When the (100) surface plane of intermetallic Ta5Nb in #10 (11.3 Å film) is calculated with PET-OMat-S (machine-learned potential), the surface energy σ is 2.51 J/m².
We ran PET-OMAD-S (machine-learned potential) on the (11-20) surface of AgSbTe2 in R-3m (4.4 Å film) and found that its surface energy σ is 0.28 J/m².
We ran PET-OMat-S (machine-learned potential) on the (10-11) surface plane of intermetallic AgAl in #166 (5.1 Å film) and found that its surface energy σ is 0.82 J/m².
When the (100) surface of In2O3 in C2/m (6.4 Å film) is calculated with r2SCAN+D3(BJ) (remark: doubtful: it includes the strain energy of another functional's geometry), the surface energy σ is 0.85 J/m².